DFT results

With DD-RSH-CAM, we obtain for Sn incorporated on the C sublattice in 3C-carborundum (F4̄3m, #216) a maximum stable charge state, q_max of 3 e and a lowest charge state that is stable of 0.00 e. Calculations on Na incorporated on the B sublattice in cubic boron nitride with r2SCAN with HSE06 band edges (remark: a further charge may be stable) yield a maximum stable charge state, q_max of 0.00 e and a lowest charge state that is stable of -2 e.